Calculated properties

crystal, symmetry, system, theory, remark, result
"Si–Ge bond scission in aqueous Si(GeH3)2(OH)-GeH3, a molecular model of SiGe, by H2O with the aid of NH3", -, "reactants plus 3 explicit H2O, etchant conc. 1 M, direct non-adduct route", ωB97M-V/SMD//B3LYP-D4, this method missed its lab check; ωB97M-V's barriers for Ge and SiGe are far above those from measured etch rates, gas-phase electronic part of the Gibbs energy barrier at 25 °C -3.2 kJ/mol; continuum solvation part of the Gibbs energy barrier at 25 °C 5.5 kJ/mol; zero-point part of the Gibbs energy barrier at 25 °C -1.4 kJ/mol; thermal enthalpy part of the Gibbs energy barrier at 25 °C -0.2 kJ/mol; entropic (-TΔS) part of the Gibbs energy barrier at 25 °C 55.8 kJ/mol
Mo thermal ALD on Mo(110) with MoOF4 as the precursor and (CH3)3CNH2 as the co-reactant, -, "doses: 10 Pa for 2 s then 100 Pa for 10 s, with 5 s purges", a mean-field microkinetic model on RPBE//rev-vdW-DF2 (worse than guessing on published processes), "this model missed its lab check; saturation is unsure, as dense layers rebuild the surface; no growth of Mo, with solid MoF3 favoured; that may be false, as this functional puts deposition too far uphill", net Mo growth per cycle (300 °C) 0.00 atoms/nm²
HCOOH on the methylcyclopentadienyl-modified Ir(211) slab (initial MeCp surface density 1.6 per nm²), -, simulation cell of 1.82 nm² in the surface plane, optB88-vdW//rev-vdW-DF2, the same calculation in rev-vdW-DF2 missed its lab check on clean surfaces, adsorption energy (negative if bound) -1.11 eV
clean Ru(0001) surface, -, "Pt atom (bonded to 4 C, and to 3 Ru of the surface) of intact adsorbed Pt(MeCp)Me3, surface concentration Γ = 0.99 nm⁻²", PBEsol ΔSCF on r2SCAN+rVV10 geometries, "not checked against measurements; partly dissociated, with a bond stretched by over 18%; at best metastable, as a reacted form is lower; less sure for a transition metal in a compound", "core-level Pt 4f7/2 binding-energy shift (relative to Pt bonded to 8 C in gaseous Pt(MeCp)Me3, after adding the adsorbate-free surface's work function) -1.42 eV"
gas-phase ion-pair formation e⁻ + SH(NMe2) → SH⁻ + NMe2⁺ (rearranged) + e⁻, -, -, PBE0-D3(BJ)//ωB97X-D3(BJ), not checked against measurements, thermochemical threshold energy at 0 K 6.13 eV
CaO(100) at zero adsorbate coverage, -, "reaction Ca* + TiF4(g) → [1 Ti in Ca's place, with 2 F adsorbed]* + CaF2(g) at a top Ca atom (originally bonded to 5 O), lateral cell area of 1.37 nm²", r2SCAN+rVV10, not checked against measurements, reaction energy of the conversion -0.10 eV
In vacancy with 2 added H atoms near the amorphous HfO2/amorphous In2O3 interface, -, "d_int = 3.0 Å (in a-In2O3, from interface #1)", HSE06, one site in one model, net spin moment (charge state +3) 0.00 μB
diamond-cubic Ge, -, "S_Ge–Ga_Ge complex, at the measured lattice, charge 0, spin 1/2, about C3v symmetry, nucleus: Ge with 4 Ge at 2.45 Å, 6.11 Å from the atom with the most spin, mean of 6 alike", r2SCAN on HSE06 geometries, the cell is far too small for this state; sensitive to the k-mesh; the isotropic part lacks core polarization, isotropic ⁷³Ge hyperfine coupling a -17.9 MHz; axial ⁷³Ge hyperfine coupling b (A∥ = a + 2b) -0.46 MHz
W, "Im-3m, cubic", "ordered alloy with silicon at a site fraction x = 1/16 on the tungsten sublattice, charge-neutral W15Si cell with Pm-3m symmetry, uniaxial tensile loading along [100], all other stress components relaxed to zero", r²SCAN, -, true tensile stress (at 14% tensile strain) 26.6 GPa; true tensile stress (at 15% tensile strain) 26.6 GPa; true tensile stress (at 16.2% tensile strain) 26.0 GPa; true tensile stress (at 17.5% tensile strain) 25.1 GPa
HfN, "Fm-3m, cubic", "unsupported Ø 1.02 nm nanowire with [100] axial orientation, made, longitudinal transport at 300 K, one 32-atom Hf16N16 unit per period", PBEsol + non-self-consistent spin-orbit coupling on rescaled r2SCAN geometries, not checked against measurements, ballistic conductance (Fermi level shifted by -0.2 eV) 8.95 G₀; ballistic conductance (Fermi level shifted by -0.1 eV) 9.75 G₀; ballistic conductance (Fermi level shifted by +0.1 eV) 10.9 G₀; ballistic conductance (Fermi level shifted by +0.2 eV) 11.1 G₀
amorphous 2:1:3 indium-gallium-zinc oxide, -, "O atom (neighbours Ga at 1.82 Å (which has 4 O), Zn at 1.97 Å (4 O), In at 2.19 Å (5 O)), quenched, defect-free, sample ID 4, 1 eV broadening applied, energy calibrant: measured ZnO peak", r2SCAN with half a core hole, such values missed their lab check; a learned potential made the glass, onset of the O K-edge absorption (where the cross-section reaches 0.25 Mb) 531.57 eV; centroid of the O K-edge absorption (over 528 to 548 eV) 538.62 eV; peak energy of the O K-edge absorption (1st of 4 peaks) 533.5 eV; peak energy of the O K-edge absorption (2nd of 4 peaks) 534.9 eV; peak energy of the O K-edge absorption (3rd of 4 peaks) 537.5 eV; peak energy of the O K-edge absorption (4th of 4 peaks) 539.4 eV
the reaction Al(iPr-amd)(CH3)* → Al(CH3)* + iPr-amd* on Co(0001), -, "iPr-amd: N,N'-diisopropylacetamidinate", optB88-vdW//rev-vdW-DF2, the same calculation in rev-vdW-DF2 missed its lab check, activation barrier from the adsorbed reactant 0.57 eV
chlorine-passivated Si0.5Ge0.5(100)-2×1 surface with a single Cl bonded to every dimer atom, -, "etch step (*Si)GeCl3 + *Si-Cl → *Si-*Si + GeCl4(g), where the two that stay were already bonded before the step (GeCl4 leaving, with a neighbour's Cl; once the site has reacted with 2 HCl), reacting Ge initially has nearest neighbors Cl at 2.15, 2.15 and 2.15 Å and Si at 2.43 Å and loses its bond to the one at 2.43 Å, 1.22 nm² cell", r2SCAN+rVV10, includes the strain of a crowded layer; one random arrangement of the alloy; so low a frequency is only rough, lower bound on the transition state's imaginary frequency 164 cm-1
amorphous Ga-Zn mixed oxide with a molar Ga-to-Zn ratio of 5:1, -, "O atom (bonded to 3 Ga; 3.92 Å from the defect) at interstitial H (charge +1; as a hydroxyl; nearest metals Ga at 2.4 Å, Ga at 2.4 Å, Ga at 2.8 Å, Ga at 3.0 Å and Ga at 3.1 Å)", r²SCAN, such values missed their lab check; a learned potential made the glass, quadrupole coupling C_Q of ¹⁷O 5.56 MHz; field-gradient asymmetry η 0.32
RuSi, "Pm-3m, cubic", "under equibiaxial tensile strain in the (100) plane, relaxed along the normal", r²SCAN, -, distance between the Ru-Ru neighbours that the load stretches most (at 0% biaxial strain) 2.913 Å; distance between the Ru-Ru neighbours that the load stretches most (at 0.8% biaxial strain) 2.936 Å; distance between the Ru-Ru neighbours that the load stretches most (at 2% biaxial strain) 2.971 Å; distance between the Ru-Ru neighbours that the load stretches most (at 4% biaxial strain) 3.030 Å; distance between the Ru-Ru neighbours that the load stretches most (at 6% biaxial strain) 3.088 Å
ordered Hf0.5Zr0.5O2, "Pc, monoclinic", "Va_O–Si_Hf complex, polar orthorhombic phase, Hf and Zr in alternate (001) planes, charge +1, spin 1/2, on the O site with 2 Hf and 2 Zr at a mean 2.19 Å, about C1 symmetry, nucleus: O with 2 Zr at 2.03 to 2.18 Å and 1 Hf at 2.09 Å, 3.5 Å from the atom with the most spin", HSE06, this charge is never the stable one, principal ¹⁷O hyperfine value (smallest in size) -2.94 MHz; principal ¹⁷O hyperfine value (middle in size) -3.00 MHz; principal ¹⁷O hyperfine value (largest in size) -10.6 MHz; core-polarization part of the isotropic ¹⁷O hyperfine coupling 1.83 MHz